First-principles data

When V<sub>Mo</sub><sup>0</sup> in NbMoCN (P-6m2) (32 atoms/cell) is calculated with PBEsol, the density of states within about 0.4 eV of the Fermi level is 0.414 states/eV per atom.
We ran r2SCAN+SOC on Ni substituting for Pt (10-fold site) in Pt8Al21 (I41/a) (1 in 16) and found that its density of states within about 0.4 eV of the Fermi level is 0.197 states/eV per atom.
We ran r²SCAN on Ag<sub>Ni</sub> (site 2 of 4) in Mn<sub>2</sub>Fe<sub>5</sub>Ni<sub>7</sub> (P4/mmm) (7.14% Ag-doped) and found that its density of states within about 0.4 eV of the Fermi level is 0.567 states/eV per atom, its spin polarisation near the Fermi level is -40.68 %, its net spin moment of the cell is 50.08 μB and its largest spin moment on one atom is 3.437 μB.
We ran r²SCAN on W substituting for Hf in ScHfPd4Ga2 (P-6m2) (1 in 4) and found that its density of states within about 0.4 eV of the Fermi level is 0.511 states/eV per atom.
When V<sub>B</sub><sup>0</sup> in Cr<sub>2</sub>CoB<sub>2</sub> (P4/mbm) (40 atoms/cell) is calculated with r2SCAN+rVV10, the density of states within about 0.4 eV of the Fermi level is 0.584 states/eV per atom, the spin polarisation near the Fermi level is 47.47 %, the net spin moment of the cell is 35.43 μB and the largest spin moment on one atom is 1.641 μB.
When Rh3Cu2Ag2 (Cmcm) is calculated with PBEsol, the density of states within about 0.4 eV of the Fermi level is 0.946 states/eV per atom, the spin polarisation near the Fermi level is -3.94 %, the largest spin moment on one atom is 0.268 μB and the energy of mixing from Rh3Cu4 and Rh3Ag4 in the I4/mmm structure is 43.03 meV/atom.
We ran LDA on a neutral In vacancy (6-fold site) in MgIn5Se8 (I-4m2) (28-atom cell) and found that its density of states within about 0.4 eV of the Fermi level is 0.423 states/eV per atom.
When Ca<sub>4</sub>PdAg (P4/mcc) is calculated with AM05, the density of states within about 0.4 eV of the Fermi level is 0.676 states/eV per atom.
We ran PBEsol on Au<sub>Ag</sub> (next to 8 Ag, 1 Pd and 3 Pt) in PtPd<sub>2</sub>Ag<sub>6</sub> (C2/m) (16.7% Au-doped) and found that its density of states within about 0.4 eV of the Fermi level is 0.351 states/eV per atom.
When Pd<sub>8</sub>GaTe<sub>2</sub> (P-1) is calculated with r2SCAN+SOC, the density of states within about 0.4 eV of the Fermi level is 0.403 states/eV per atom.
When 4H-Ag (P6<sub>3</sub>/mmc) is calculated with HSE12s, the density of states within about 0.4 eV of the Fermi level is 0.225 states/eV per atom.
When Zr<sub>Ti</sub> (site 1 of 3) in HfTi<sub>5</sub>N<sub>5</sub> (C2/m) (6.67% Zr-doped) is calculated with r2SCAN+SOC, the density of states within about 0.4 eV of the Fermi level is 0.454 states/eV per atom.
When V<sub>Mg</sub><sup>0</sup> (next to 12 Mg) in Mg<sub>14</sub>GaSn (P-6m2) (32 atoms/cell) is calculated with HSE06, the density of states within about 0.4 eV of the Fermi level is 0.375 states/eV per atom.
When Zn<sub>Al</sub> (site 4 of 7) in WAl<sub>4</sub> (Cm) (1 of 24 replaced) is calculated with r²SCAN, the density of states within about 0.4 eV of the Fermi level is 0.334 states/eV per atom.
When LaYAl2 (P4/mmm) is calculated with EV93, the density of states within about 0.4 eV of the Fermi level is 0.500 states/eV per atom.
When a neutral Yb vacancy (site 3 of 3) in Yb5Ag3 (Fmmm) (32-atom cell) is calculated with r²SCAN, the density of states within about 0.4 eV of the Fermi level is 0.556 states/eV per atom.